Crystal & System & expt. & Theory & Calculated largest energy gap near the Fermi level [eV] & Calculated HOMO-LUMO gap [eV] \\
\hline
stannite-type CZGeS & copper-site silicon, site fraction 1/10 & undoped Cu2ZnGeS4 (stannite, I-42m): band gap = 2.25 eV (300 K, direct) & PBEsol & 0.318 & 0.000 \\